First-principles data

Q: What does r²SCAN+rVV10 give for amorphous Hf85La15 oxide (remark: a learned potential made the glass; this method failed its lab check; its conductivities tend to be low)?
A: The kAF (T = 300 K) is 0.827 W/mK and the thermal diffusivity D at T = 300 K is 0.335 mm²/s.

Task: estimate the r²SCAN+rVV10 result for amorphous indium-silicon-tellurium (13 at.% In, 20 at.% Si and 67 at.% Te) (remark: a learned potential made the glass).
Answer: constant-volume specific heat (harmonic approximation, 500 K) 0.230 J/g·K and constant-volume specific heat (harmonic approximation, 600 K) 0.232 J/g·K

Q: What does r²SCAN+rVV10 give for amorphous germanium-arsenic-tellurium (11 at.% Ge, 30 at.% As and 59 at.% Te) (remark: a learned potential made the glass; this method failed its lab check; its conductivities tend to be low)?
A: The kAF (T = 300 K) is 0.123 W/mK and the thermal diffusivity D at T = 300 K is 0.102 mm²/s.

Task: estimate the r²SCAN+rVV10 result for a-Zn₂₉.₉In₁₃.₈Ga₂.₃O₅₄ (remark: a learned potential made the glass).
Answer: average Born effective charge of Ga 2.86 e, average Born effective charge of In 3.17 e, average Born effective charge of O -2.10 e and average Born effective charge of Zn 2.11 e